Calculations on (10-10) cleavage of intermetallic AuSn in P63/mmc, hexagonal (NiAs-type structure, cut between atomic planes 1.26 Å apart, with Sn outermost on both sides) with r2SCAN+rVV10 on r2SCAN geometries (remark: not checked against measurements) yield a Griffith work of fracture after relaxation in a 1×1 in-plane cell (both fracture surfaces together) of 1.611 J m-2, a sum of the unrelaxed surface energies of the two cleavage faces (γ1 + γ2) of 1.727 J m-2 and a rigid-block cohesive strength estimated at the separation of maximum traction in r2SCAN of 9.91 GPa.